First-principles data

[r²SCAN] SnSi2 [Imma, No. 74], (001) biaxial strain, ε = -0.75%: density of states within about 0.2 eV of the Fermi level = 0.094 states/eV per atom, energy relative to the unstrained cell = 1.124 meV/atom, mean in-plane stress, positive in tension = -0.937 GPa
[SevenNet-l3i5 (machine-learned potential)] Sc3Se2P2 [C2/m, No. 12]: volume = 22 Å³ per atom